Calculated properties

With r²SCAN+rVV10, we obtain for the reaction Si-O + NH3 → Si-NH2 + H-O of one molecule with one Si-O bond in Si$_{27}$C$_{18}$O$_{45}$H$_{54}$ model of organosilicate glass (SiCOH) with a methyl-to-silicon ratio of 2:3 (arithmetic mean across 3 typical bonds) (remark: barely checked against measurements; the glass is a bond-switching model; probably about 0.2 eV too low, to judge by coupled cluster on molecules) a transition-state energy (relative to the free gas and the empty glass) of 1.66 eV and an activation barrier (from the molecule's lowest state beside the bond) of 1.95 eV.
Calculations on a Ga atom (bonded to 5 O at 1.86 to 2.09 Å) in amorphous In-Ga-Zn-O (In:Ga:Zn = 1:3:2) (undefected host, quenched structure no. 5) with DFT (r2SCAN) (remark: such values missed their lab check; a learned potential made the glass) yield a quadrupole coupling C_Q of ⁷¹Ga of 13.3 MHz and a field-gradient asymmetry η of 0.49.
Calculations on the aqueous process yielding SiF(OSiH$_3$)$_2$(OS(O)$_2$(OH)) + SiH$_3$(OH) from SiF(OSiH$_3$)$_3$ + H$_2$SO$_4$ (undissociated solutes at 1 mol L⁻¹ in pure water, no explicit solvent molecules) with LC-ωPBE-D3(BJ)/SMD//B3LYP-D4 (remark: checked against only a few measurements) yield a Gibbs energy of reaction at 25 °C of 31.7 kJ/mol.
With DFT (PBEsol), we obtain for Gd-doped wurtzite GaN with Gd on 33.3% of cation sites (zero stress, single Ga$_{32}$Gd$_{16}$N$_{48}$ SQS, homogeneous polarization switching via the nonpolar h-BN-like phase) a spontaneous polarization (half the charge switched along c) of 107.4 μC/cm².
With r²SCAN-D4//ωB97X-D3(BJ), we obtain for the gas-phase reaction SiCl(CH3)3 + Si(OH)(NH2)3 → Si(CH3)3(OSi(NH2)3) + HCl (second reactant: a molecular model of a silanol on nitride; surface modeled: silicon nitride) (remark: not checked against measurements) an activation enthalpy at 298 K (from separated reactants, singlet path) of 89.3 kJ/mol.
Calculations on a surface Ru atom (bonded to 6 Al and 4 Ru, and to Cl of the adsorbate; 0.2 Å above the adsorbate-free surface's top heavy atom; one of 4 alike) beside intact adsorbed WCl5 on clean RuAl(110) (coverage = 1.00/nm2) with r²SCAN ΔSCF on r²SCAN+rVV10 geometries (remark: its lab check passed, but had no case like this; at best metastable, as a reacted form is lower; may include a change of magnetic state) yield a core-level Ru 3d5/2 binding-energy shift (relative to the substrate's own line) of 0.40 eV and a final-state (screening) part of the Ru 3d5/2 shift (relative to the substrate's own line) of -0.12 eV.
With DFT (r2SCAN), we obtain for an In atom (bonded to 4 O; to 5 O without the defect; 2.50 Å from the defect) at an O vacancy holding one H (charge +1; as H on metal; the missing O was bonded to 1 In, 1 Ga and 2 Zn; nearest metals Ga at 1.9 Å, Zn at 2.0 Å, In at 2.5 Å, Zn at 2.6 Å and Zn at 3.3 Å) in amorphous In-Ga-Zn-O (In:Ga:Zn = 1:1:4) (remark: such values missed their lab check, which had only other elements; a learned potential made the glass) a quadrupole coupling C_Q of ¹¹⁵In of -212 MHz and a field-gradient asymmetry η of 0.17.
Calculations on an O atom (bonded to 3 In at 2.12 to 2.23 Å) in amorphous indium zinc oxide with an atomic In:Zn ratio of 2:1 (undefected host, quenched structure no. 1) with HSE06 on r²SCAN geometries (remark: such values missed their lab check; a learned potential made the glass) yield a quadrupole coupling C_Q of ¹⁷O of 4.16 MHz.